In3GaAl3N7 in Cm, #8, neutral point defect N_i, 42-atom simulation cell | HISS | calculated maximum gap around the Fermi energy 2.219 eV | calculated electronic gap between occupied and empty levels 2.219 eV | net spin magnetization integrated over the cell 1 Bohr magnetons | largest on-site spin moment 0.258 Bohr magnetons